Calculated properties

| Formula | Symmetry | System | Functional | Result |
|---|---|---|---|---|
| Sb | - | (0001) film, about 15 Å thick | DFT-PBEsol | lattice constant a 4.314 Å; mean distance to the nearest neighbour 2.921 Å; height between the outermost atoms 12.68 Å |
| tetragonal Ti5Te4 (titanium telluride) | I4/m, tetragonal | Te_Ti[0] (12-fold site), periodic cell with 27 atoms | DFT-PBE | mean outward shift of the defect site's first shell of neighbours 0.072 Å; largest shift of a host atom 0.501 Å |